First-principles data

Task: estimate the transition-state theory on rev-vdW-DF2//r2SCAN+rVV10 result for the reaction OH* + HCOOH → O2CH* + H2O on methylated a-SiO2 slab modeling SiOCH, bearing 2.8 Si-CH3 groups and 1.4 OH groups per nm² (1.45 nm² cell, gas at 10 Pa) (remark: not checked against measurements; one patch of a glass that a learned potential made; the slab may have a lower form).
Answer: Arrhenius activation energy for desorption of the gaseous product at 250 °C 0.20 eV and 250 °C desorption rate constant of the gaseous product, as log10(k/s⁻¹) 12.9